| Crystal | Space group | System | Theory | Remark | Result |
|---|---|---|---|---|---|
| Cu3TaS2Te2 | Cmm2 | +3% uniaxial strain along [010], other dimensions held | GGA-PBEsol | without LO-TO splitting | highest Γ-point phonon frequency 404 cm⁻¹ |
| orthorhombic ordered Mg₀.₇₅Cd₀.₂₅O | Pmmm | +1.5% strain along the [100] axis, no transverse cell relaxation | GGA-PBEsol | - | static dielectric constant ε0 18.4 |
| orthorhombic InAl₂NP₂ | Imm2 | +3% biaxial strain parallel to (001), zero out-of-plane strain | HSE | - | calculated lowest direct bandgap 1.561 eV |
| tetragonal NaRhGa | P4/nmm | - | MACE-MPA-0 (machine-learned potential) | - | C44 8.04 GPa; VRH Poisson's ratio 0.310 |